Computed values

Formula & Symmetry & Case & Method & Remark & Result & lab value \\
\hline
LiF2H & R-3m & +3% biaxial strain in the (11-20) plane & GW (G₀W₀@PBEsol) & - & theoretical direct band gap 12.55 eV & - \\
HfSiO4 & I41/amd & +1% biaxial strain in the (001) plane & HSE06 & - & theoretical direct band gap 7.527 eV; E$_{strained}$ − E$_{unstrained}$ 2.511 meV atom⁻¹; mean in-plane normal stress in the tension-positive convention 4.040 GPa & - \\
C3H5NTe2 & P-1 & at 4 GPa & GW (G₀W₀@HSE06) & - & theoretical direct band gap 2.840 eV & - \\
monoclinic C$_2$I$_4$O$_2$Pt$_2$ & #15 & -1.5% (001) biaxial strain & rVV10 & - & theoretical direct band gap 1.427 eV & - \\
O3-NaCoO$_2$ & #166 & - & PBE0 & - & theoretical direct band gap 5.002 eV & - \\
C15H10Te2 & P-1 & - & r2SCAN-L & - & theoretical direct band gap 0.504 eV & - \\
HP-Bi$_2$O$_3$ & - & - & HSE06 & - & theoretical direct band gap 2.605 eV & Bi2O3 (β, tetragonal, P-421c): band gap = 2.58 eV \\
monoclinic Pb$_2$HgSe$_2$Cl$_2$ & #12 & - & HSE06 & doubtful: it relaxed to a cell whose proportions differ from the given one's by over 8% & theoretical direct band gap 2.894 eV & - \\
tetragonal BaSrCa$_4$P$_2$Bi$_2$ & #107 & - & DD-RSH-CAM & - & theoretical direct band gap 1.612 eV & - \\
Na5H4F & R-3m & -1% biaxial strain in the (0001) plane & HSE06 & - & theoretical direct band gap 5.487 eV; E$_{strained}$ − E$_{unstrained}$ 0.655 meV atom⁻¹; mean in-plane normal stress in the tension-positive convention -0.707 GPa & - \\
SrNiSeO6 & P312 & on the lattice of SrNiTeO6 & GW (G₀W₀@PBE) & - & theoretical direct band gap 2.141 eV & - \\
monoclinic Ag$_2$HgSnSe$_3$Te & #8 & - & HSE06 & - & theoretical direct band gap 0.375 eV; reciprocal of the direction-averaged inverse hole effective mass 0.144 m_e & - \\